TaAlRu3 in Cmcm; PBEsol; volume per atom 14.3 Å³ per atom
ZnCdHgSe$_2$Te in Cm, monoclinic; HSE06; volume per atom 29.0 Å³ per atom
AgGaGeSe4 in I-4, -1.2% uniaxial strain along [100]; r2SCAN+D3(BJ)-ATM; volume per atom 24.9 Å³ per atom
TiRuRhAl in P4mm, tetragonal; TPSS; volume per atom 14.0 Å³ per atom